DFT results

formula; space group; system; functional; remark; substitution energy [eV]
Ca3N2; R-3c; silver-on-calcium substitution (Ag_Ca), substitution level 1/18; PET-OMat-S (machine-learned potential); -; 2.46
ZrHf2S4Se2; P1; titanium-on-zirconium substitution (Ti_Zr), substitution level 1/4; LDA; doubtful: it includes the strain energy of another functional's geometry; 0.74
Zr2HfS6; R-3; tin-on-hafnium substitution (Sn_Hf), substitution level 1/4; r2SCAN+D3(BJ); -; 4.46
Tl3TeO3F3; R3; indium-on-thallium substitution (In_Tl) (next to 3 F and 3 O), substitution level 1/9; LDA; doubtful: it includes the strain energy of another functional's geometry; -0.33
M-type TaLuO4; C2/c; manganese-on-lutetium substitution (Mn_Lu), substitution level 1/4; r²SCAN; -; 6.25
triclinic CaGe2O5; -; copper-on-germanium substitution (Cu_Ge) (site 3 of 3), substitution level 1/8; PBEsol; -; 5.97
CrV2S6; P-1; indium-on-chromium substitution (In_Cr), substitution level 1/4; r2SCAN+D3(BJ); doubtful; 1.70
USi3; Pm-3m; zirconium-on-uranium substitution (Zr_U), substitution level 1/8; HSE06; -; 0.61